DFT results

Calculations on Ga2O3 (space group C2/m) (β-gallia-type structure, axes b < c < a, β = 104°, in compression along [100], other stresses relaxed) with r2SCAN yield a true stress in compression at 10% strain of 9.19 GPa and a true stress in compression at 12% strain of 8.66 GPa.
Calculations on C (space group Fd-3m) (in compression along [100], other stresses relaxed) with RPBE yield a true stress in compression at 24% strain of 204.1 GPa, a true stress in compression at 26% strain of 206.9 GPa, a true stress in compression at 28% strain of 207.2 GPa and a true stress in compression at 30% strain of 203.2 GPa.
Calculations on AlN (space group P63mc) (wurtzite structure, in compression along [2-1-10], other stresses relaxed) with RPBE yield a true stress in compression at 0.8% strain of 2.55 GPa, a true stress in compression at 2% strain of 6.56 GPa, a true stress in compression at 4% strain of 13.8 GPa, a true stress in compression at 6% strain of 21.9 GPa, a true stress in compression at 8% strain of 30.9 GPa and a true stress in compression at 10% strain of 40.9 GPa.
Calculations on WSi2 (space group I4/mmm) (C11b structure, in compression along [110], other stresses relaxed) with RPBE (remark: past the first instability in r2SCAN) yield a true stress in compression at 16% strain of 88.3 GPa, a true stress in compression at 17.2% strain of 88.7 GPa, a true stress in compression at 17.6% strain of 88.6 GPa, a true stress in compression at 18% strain of 88.3 GPa, a true stress in compression at 18.5% strain of 86.7 GPa and a true stress in compression at 19% strain of 84.4 GPa.